Calculated properties

C₃GeSi₁₀ [R3m] by HSE06 -> DOS near E_F (about ±0.4 eV) 0.082 states/eV per atom
Mo₅WH₆ [P6̄2m] by r2SCAN-L -> DOS near E_F (about ±0.4 eV) 0.475 states/eV per atom, mixing energy relative to WH and MoH in the P63/mmc structure -1.006 meV/atom
La₆Ge₂SeS₃ [C2] by PBEsol -> DOS near E_F (about ±0.4 eV) 0.385 states/eV per atom, Voigt–Reuss–Hill shear modulus 41.09 GPa, E_VRH 104.0 GPa, largest normal-mode wavenumber at the simulation cell's Brillouin-zone center 237.4 1/cm, mixing energy relative to La₃GeSe₂ and La₃GeS₂ in the Immm structure 2.828 meV/atom, VRH Poisson's ratio 0.265
L12 Cu₃Al [Pm3̄m] by PBEsol -> DOS near E_F (about ±0.4 eV) 0.302 states/eV per atom
Au4Ag2ZnCd [I4/mmm] by PBEsol -> DOS near E_F (about ±0.4 eV) 0.287 states/eV per atom, Voigt–Reuss–Hill shear modulus 26.00 GPa, E_VRH 73.38 GPa, largest normal-mode wavenumber at the simulation cell's Brillouin-zone center 165.7 1/cm, VRH Poisson's ratio 0.411, speed of sound (longitudinal, polycrystalline) 3.432 km s⁻¹
MgMo2O4 [Fd-3m], at 3 GPa by r2SCAN -> DOS near E_F (about ±0.4 eV) 0.462 states/eV per atom
Mg₂HfZr₇Zn₂ [I4mm], +1% uniaxial strain along [001] by r2SCAN -> DOS near E_F (about ±0.4 eV) 0.807 states/eV per atom, E_strain 0.339 meV/atom, applied uniaxial stress (σ > 0 for tension) 0.370 GPa
LuScIn4S8 [C2/m], -2% biaxial strain in the (010) plane by HISS -> DOS near E_F (about ±0.4 eV) 0.323 states/eV per atom, E_strain 4.540 meV/atom, average in-plane stress (tensile positive) -1.517 GPa
LuMg₅Pd₃Zn₃ [Imm2] by SOGGA -> DOS near E_F (about ±0.4 eV) 0.374 states/eV per atom
Ni₂Ga₂Ge [C2/m] by HSE06 -> DOS near E_F (about ±0.4 eV) 0.215 states/eV per atom
LuAgCuZn3 [Amm2] by PBEsol -> DOS near E_F (about ±0.4 eV) 0.408 states/eV per atom, largest normal-mode wavenumber at the simulation cell's Brillouin-zone center 271.7 1/cm
NbWRuNi [P1̄] by r2SCAN+rVV10 -> DOS near E_F (about ±0.4 eV) 0.707 states/eV per atom
TaAsO [P2₁/c] by TM -> DOS near E_F (about ±0.4 eV) 0.379 states/eV per atom
MoNi₅ [P1̄] by HSE06 -> DOS near E_F (about ±0.4 eV) 0.571 states/eV per atom
GdCoGe₃ [Fmm2] by PBEsol -> DOS near E_F (about ±0.4 eV) 0.506 states/eV per atom, spin polarization near the Fermi level -35.88 %, largest normal-mode wavenumber at the simulation cell's Brillouin-zone center 326.5 1/cm, largest on-site spin moment 6.925 μ_B
Ba₂Sr₂Mg₄Si₃Ge [I4mm] by GAM -> DOS near E_F (about ±0.4 eV) 0.174 states/eV per atom
Nb3MoS8 [R3m], +1.5% biaxial strain in the (0001) plane by optB88-vdW -> DOS near E_F (about ±0.4 eV) 0.698 states/eV per atom
La₃Cd₂Sn₂ [Immm] by PBEsol -> DOS near E_F (about ±0.4 eV) 0.916 states/eV per atom, Voigt–Reuss–Hill shear modulus 25.62 GPa, E_VRH 66.32 GPa, largest normal-mode wavenumber at the simulation cell's Brillouin-zone center 185.4 1/cm, VRH Poisson's ratio 0.294, speed of sound (longitudinal, polycrystalline) 3.528 km s⁻¹
RuGa₂ [P4/mmm] by r2SCAN -> DOS near E_F (about ±0.4 eV) 0.365 states/eV per atom, largest normal-mode wavenumber at the simulation cell's Brillouin-zone center 318.9 1/cm, direction-averaged Drude plasma frequency 6.635 eV, intraband plasma frequency ω_p (E ∥ ab) 6.915 eV, Drude plasma energy ħω_p along the c axis 6.036 eV, ρ_0λ averaged over transport directions 10.22 10⁻¹⁶ Ω m²
Ru₄Ni₂AlGa₅ [I4mm] by PBEsol -> DOS near E_F (about ±0.4 eV) 0.584 states/eV per atom, Voigt–Reuss–Hill shear modulus 94.58 GPa, E_VRH 246.0 GPa, largest normal-mode wavenumber at the simulation cell's Brillouin-zone center 323.9 1/cm, mixing energy relative to Ru₂NiAl₃ and Ru₂NiGa₃ in the P4/mmm structure -0.259 meV/atom, VRH Poisson's ratio 0.301
MoP [P-6m2] by SCAN -> DOS near E_F (about ±0.4 eV) 0.381 states/eV per atom
SrCdCu₄O₆ [Pmm2], +2.4% biaxial strain in the (001) plane by HSE06 -> DOS near E_F (about ±0.4 eV) 0.226 states/eV per atom, E_strain 10.46 meV/atom, average in-plane stress (tensile positive) 5.531 GPa
Ni₂Ta₄S₇O₅ [Amm2] by optB88-vdW -> DOS near E_F (about ±0.4 eV) 0.322 states/eV per atom, largest on-site spin moment 0.520 μ_B
ordered Cd₀.₅Hg₀.₅O [Pmmn] by BEEF-vdW -> DOS near E_F (about ±0.4 eV) 0.366 states/eV per atom, largest normal-mode wavenumber at the simulation cell's Brillouin-zone center 343.3 1/cm
Y₂AlSi₂ [C2/m] by AM05 -> DOS near E_F (about ±0.4 eV) 0.465 states/eV per atom
Ta₃MoV₂C₆ [P4mm] by r2SCAN+SOC -> DOS near E_F (about ±0.4 eV) 0.467 states/eV per atom
CaMgRh₂C₂ [Fmmm], on the lattice of CaMgRh2N2 by r2SCAN -> DOS near E_F (about ±0.4 eV) 0.375 states/eV per atom
Hf4Si2AsPTe4 [I-42m] by r2SCAN -> DOS near E_F (about ±0.4 eV) 0.219 states/eV per atom
SrIrIn2 [Cmcm] by v2-sregTM -> DOS near E_F (about ±0.4 eV) 0.521 states/eV per atom
ZrNbAlGa₃ [R3m] by PBEsol -> DOS near E_F (about ±0.4 eV) 0.365 states/eV per atom, Voigt–Reuss–Hill shear modulus 81.95 GPa, E_VRH 204.9 GPa, largest normal-mode wavenumber at the simulation cell's Brillouin-zone center 423.4 1/cm, mixing energy relative to ZrNbAl₄ and ZrNbGa₄ in the F4̄3m structure -25.31 meV/atom, VRH Poisson's ratio 0.250
HfZr₅C₃N₃ [P3m1], on the lattice of HfNb5C3N3 by PBEsol -> DOS near E_F (about ±0.4 eV) 0.244 states/eV per atom
Y₃ScAs₃S [Amm2] by LDA -> DOS near E_F (about ±0.4 eV) 0.252 states/eV per atom